Computed values

Q: What does r2SCAN give for a tetragonal Ca3YO4(101) slab (I4/mmm, #139)?
A: The surface energy per unit area is 0.91 J/m2.

Q: What does r2SCAN give for an orthorhombic LaBiO2S(130) slab (Cmcm, #63)?
A: The surface energy per unit area is 0.67 J/m2.

Task: estimate the r2SCAN+rVV10 result for a tetragonal LiSc2Al5(213) slab (I4/mmm, #139).
Answer: surface energy per unit area 1.68 J/m2

Q: What does r2SCAN+rVV10 give for an orthorhombic Cs2BeSnTe4(013) slab (Fddd, #70)?
A: The surface energy per unit area is 0.21 J/m2.

Task: estimate the r2SCAN result for the (100) surface of Sc3BiN (Pm-3m).
Answer: surface energy per unit area 0.81 J/m2

Q: What does r2SCAN+rVV10 give for a (11-20)-oriented surface of rhombohedral cesium hexabromotantalate(V) (R-3, #148)?
A: The surface energy per unit area is 0.14 J/m2.

Q: What does r2SCAN+rVV10 give for the (10-1) surface of Tl2Sn2S5 (C2/c)?
A: The surface energy per unit area is 0.36 J/m2.

Q: What does r2SCAN give for a tetragonal lead(IV) oxide(210) slab (I4/m, #87)?
A: The surface energy per unit area is 0.57 J/m2.